Calculated properties

Task: estimate the rev-vdW-DF2 result for Rh_3 supported on non-terminated Ge(100) with a p(2×2) buckled-dimer structure (most stable structure found, including reactions with the surface) (remark: the same calculation in r2SCAN+rVV10 missed its lab check; an atom lies within the surface; the lowest form lies wholly beneath the top layer; it reacts with the surface, and a lower structure may well be missing).
Answer: E_b/n relative to isolated adatoms (positive = attractive) -0.17 eV and excess energy per atom relative to the bulk metal -0.25 eV

Q: What does RPBE give for Nb cluster with 3 atoms on Ti(0001) (most stable structure located, not reacted with the substrate) (remark: the same calculation in r2SCAN+rVV10 missed its lab check; the slab's magnetism may be an artefact)?
A: The E_b/n relative to isolated adatoms (positive = attractive) is 0.72 eV, the energy cost of splitting off one atom as an isolated adatom is 1.16 eV, the excess energy per atom relative to the bulk metal is 0.71 eV and the E_b = (E_slab + n E_atom − E_cluster/slab)/n is 5.68 eV.